* Fe2Rh4InAl [P4/mmm, no. 123]: r²SCAN optical absorption per unit volume of a small spherical particle in water between 400 and 700 nm 11 μm²/μm³, optical absorption per unit volume of a small spherical particle in water between 700 and 1350 nm 4.4 μm²/μm³
* Sr2Pt4Ga3Sn [P-4m2, no. 115]: r²SCAN Re(ε) at 633 nm -10, imaginary part of the dielectric function at 633 nm 16